{"compound": "CsAuP", "space_group": "C2/m", "method": "r²SCAN+rVV10", "density ρ [g/cm3]": 6.83, "energy relative to competing phases [meV per atom]": 47, "atomization energy per atom [eV per atom]": 3.26}
{"compound": "Ba2SnI6", "space_group": "P-3, no. 147", "method": "r²SCAN+rVV10", "density ρ [g/cm3]": 5.27, "energy relative to competing phases [meV per atom]": 15, "atomization energy per atom [eV per atom]": 3.40}
{"compound": "KSnAs", "space_group": "P6_3mc, no. 186", "method": "r²SCAN+rVV10", "density ρ [g/cm3]": 4.16, "energy relative to competing phases [meV per atom]": -36, "atomization energy per atom [eV per atom]": 2.99}
{"compound": "Tl3TaTeS3", "space_group": "R3m", "method": "r²SCAN+rVV10", "density ρ [g/cm3]": 6.96, "atomization energy per atom [eV per atom]": 4.07}